Pd substituted for Cu at the (211) twin boundary of θ-phase CuAl2, one solute atom per 0.74 nm²; DFT (r2SCAN) (remark: not checked against measurements); energy of the solute at its most stable segregation site minus that on a substitutional site in bulk CuAl2: -0.17 eV